Compound	Space group	Method	Remark	Theoretical Eg [eV]
Ca2HfO4	Pbam	HSE06	-	5.47
In(SeO3)(OH)	P-1	HSE06	-	5.13
TmMoO4	C2/c	TASK	4f levels left out	0.22
Be8GaSn7As16	I-4	r2SCANh	-	0.00
HfCu6Si2	P4/mmm	HSE06	-	0.00
spinel ZnGa2O4	Fd-3m	G0W0 with spin-orbit coupling	-	5.06
RbAu3Se2	P-3m1	DD-r2SCANH with spin-orbit coupling	-	2.10
Na8SnSb4	Fd-3m	G0W0 with spin-orbit coupling	-	1.00
Tb2GaSe	Cmcm	HSE06	4f levels left out	0.00
Pd6Pt3Ga	P21/m	r²SCAN	-	0.00
β-Ba2TiO4	-	DD-r2SCANH with spin-orbit coupling	-	7.01
Ag2O3	Fdd2	an optimally tuned hybrid with spin-orbit coupling	-	1.23